Calculated properties

low-density amorphous InGaZnO4 (5.24 g/cm³), O atom (bonded to 2 In and 1 Zn at 1.99 to 2.09 Å), sample 7, generated by quenching, no defect introduced | LAK on r2SCAN geometries (remark: such values missed their lab check; a learned potential made the glass) | ¹⁷O C_Q 4.76 MHz